Calculated properties

HSE06 (partly with r²SCAN force constants) + T-matrix and Boltzmann transport predicts that C substituting for In in bixbyite In₂O₃ (carbon shifted to an interstitial-like position next to the vacated C2 indium site, +1 charged defects at 1×10²⁰ per cm³, scattering by free carriers omitted) (remark: the same calculation in r2SCAN missed its lab check on dopants that give free carriers; the defect's scattering is probably a little low; rough, as an atom is too loosely held to be harmonic) has a phonon thermal conductivity at 300 K with defect-induced force-constant changes but no mass difference of 8.07 W/(m K).
HSE06-D3(BJ)//r²SCAN+rVV10 with a ωB97M-V cluster correction gives the etch step (*O)3Si(NH2) + HF(g) + NH3(g) → (*O)2SiF(NH2) + *OH + NH3(g) (HF breaking the Si-O back bond, with NH3 as the proton's relay) on α-cristobalite SiO2(101) with 4.9 NH2 per nm² (1.63 nm² cell) (remark: r2SCAN+rVV10 missed its lab check on barriers; the surface is metastable, as it has a lower form) an activation energy E_a with respect to the adsorbed reactant state of 1.00 eV, an energy of the transition state with respect to the infinitely separated reactants of -0.15 eV and a reverse barrier from an intermediate of 0.14 eV.
r²SCAN+rVV10//rev-vdW-DF2 gives the decomposition of surface-bound CH₂CH to surface-bound CH₂ and CH on silicon-terminated C54-TiSi₂(111) (remark: the same calculation in rev-vdW-DF2 missed its lab check) an intrinsic activation energy of the surface step, from the adsorbed reactant of 1.16 eV.
r2SCAN predicts that a Ga atom (bonded to 4 O; 3.77 Å from the defect) at an O vacancy holding one H (charge +1; as H on metal; the missing O was bonded to 3 Ga; nearest metals Ga at 1.7 Å, Ga at 1.9 Å, Ga at 2.5 Å, Ga at 3.1 Å and Ga at 3.5 Å) in amorphous Ga₂O₃ (remark: not checked against measurements; a learned potential made the glass; without the cell's charged background, about 0.2 eV higher per unit of positive charge; with the core hole its sign may differ) has an initial-state Ga 1s core-level binding energy shift relative to the Ga average in the defect-free film of 0.42 eV and an initial-state Ga 1s core-level binding energy shift relative to the same atom in the defect-free structure of 0.09 eV.
rev-vdW-DF2 gives the reaction Co(Me-amd)* → Co(CH3NC(CH3)NCH2)* + H* on Co(0001) (Me-amd: N,N'-dimethylacetamidinate) (remark: this method puts whole depositions too far uphill) a reaction energy relative to isolated adsorbed species, without coadsorbate interactions of -0.33 eV.
HSE06 on r²SCAN geometries gives an O atom (bonded to 2 In and 1 Zn at 1.92 to 2.08 Å) in amorphous multicomponent oxide with In, Ga and Zn cations in a mole ratio of 2:2:1 (pristine, quenched model 4) (remark: such values missed their lab check; a learned potential made the glass) a C_Q(¹⁷O) of 4.97 MHz.
harmonic transition-state theory on r²SCAN+rVV10//rev-vdW-DF2 gives CH₃CH(CH₃)NCCH₂* → CH₃C(CH₃)NCCH₂* + H* on the Si-terminated CoSi₂(111) surface (remark: the same calculation in rev-vdW-DF2 missed its lab check on barriers) a log10 of the rate constant of the forward reaction in s⁻¹ at 200 °C of 0.8, a log10 of the rate constant of the forward reaction in s⁻¹ at 300 °C of 2.9, a log10 of the rate constant of the forward reaction in s⁻¹ at 400 °C of 4.4, a log10 of the reverse reaction rate per site in s⁻¹ at unit coverages and 300 °C of 5.8 and a log10 of the probability of reaction per surface impingement from the gas at 300 °C of 0.0.
HISS + transition-state theory with a kT/h prefactor gives a regular Si-Si bond near the interface of nitrided SiO2 on Si(001) (1.2 Å into the Si from interface 1, total charge 0, reaction: Si-Si + H2O → Si-OH + H-Si) (remark: one path at one site in one model; not checked against measurements) a common logarithm of the forward rate coefficient in s⁻¹, with zero-point correction, at 125 °C of -14.2, a common logarithm of the forward rate coefficient in s⁻¹, with zero-point correction, at 400 °C of -2.9, a log10(k_rev/s⁻¹) with zero-point energy correction at 125 °C of -7.3 and a log10(k_rev/s⁻¹) with zero-point energy correction at 400 °C of 1.2.